DFT results

Within DFT (PBEsol), a neutral nitrogen-on-sulfur antisite defect (N_S) in ZnCdC₄N₄S₄ (No. 82) (28-atom cell, from the pure elements) is found to have a formation energy E_f of 2.0 eV.